Simulation summary

- polar orthorhombic ZrO2 whose cation sites are 6.25% Gd and 3.12% Si, with 1.56% of the O sites vacant to compensate, stress-free, one quasi-random Zr29Gd2SiO63 cell, lowest unconstrained path found for polarization reversal in 32 formula units: HSE06 on r2SCAN+rVV10 geometries (remark: not checked against measurements; its saddle is one of uniform reversal) switching barrier 35.1 meV per formula unit
- polar orthorhombic ZrO2 (space group 29) with a cation-site Ti fraction of 6.25%, (001) film at -3% biaxial strain, one quasi-random Zr30Ti2O64 cell, lowest unconstrained path found for polarization reversal in 32 formula units: LDA (remark: not checked against measurements; the path passes a structure below both polar states) switching barrier 23.7 meV per formula unit
- polar orthorhombic ZrO2 whose cation sites are 3.12% La and 3.12% Y, with 1.56% of the O sites vacant to compensate, stress-free, one quasi-random Zr30LaYO63 cell, lowest unconstrained path found for polarization reversal in 32 formula units: r2SCAN+rVV10 (remark: not checked against measurements) switching barrier 32.7 meV per formula unit
- hexagonal wurtzite GaN with a cation-site Be fraction of 4.17% and an anion-site O fraction of 4.17%, stress-free, one quasi-random Ga46Be2N46O2 cell, uniform polarization reversal through the layered hexagonal structure: LDA (remark: not checked against measurements) switching barrier 461.5 meV per formula unit, energy of the reversed state relative to the start, with the dopants left in place 1.0 meV per formula unit, spontaneous polarization (half the charge switched along c) 135.7 μC/cm²